Simulation summary

## gas-phase reaction Ti(NMe2)3(NSi2H6) → Ti(NMe2)3 + NSi2H6, NSi2H6: disilylamido
ωB97M-V//PBE0-D3(BJ) results
remark: not checked against measurements; unsure, as CCSD(T) disagrees
enthalpy of bond dissociation at 298 K: 415.8 kJ/mol
ΔGr at 298 K and 1 bar: 357 kJ/mol
ΔGr at 500 K and 1 bar: 316 kJ/mol
ΔGr at 700 K and 1 bar: 277 kJ/mol

## amorphous SiO2 with 4.1 OH/nm², reaction O-H* + (O)2HfCl2* → (O)3HfCl* + HCl (later ligand exchange; following O-H* + HfCl4 → O-HfCl3* + HCl and then O-H* + O-HfCl3* → (O)2HfCl2* + HCl; the grafted Hf is bonded to two O and one OH of the surface), 1.45 nm² surface cell
r²SCAN+rVV10 results
remark: one patch of a glass that a learned potential made
Bader charge on the reacting O atom in the transition state: -1.53 e
Bader charge on the reacting H atom in the transition state: 0.37 e
Bader charge on the reacting Hf atom in the transition state: 2.62 e
Bader charge on the reacting Cl atom in the transition state: -0.34 e

## Li atom inserted into amorphous La2Si2O7, q = +1, mean over supercells
DD-PBE0 on r²SCAN geometries results
remark: not checked against measurements; a learned potential made the glass
migration barrier over 10 Å from the lowest-energy site: 1.39 eV

## hydrogen interstitial in low-density a-InGaZnO4 with a density of 4.75 g cm⁻³, simulation cell of 168 atoms, sample ID 7, Fermi level at the conduction band bottom, energies vs. ½H2
HISS results
remark: a learned potential made the glass; not checked against measurements
formation energy of the most favorable site in the +1 charge state: -0.77 eV
formation energy E_f at the most favorable site for charge -1, with the -1 state restricted to the hydride: -0.05 eV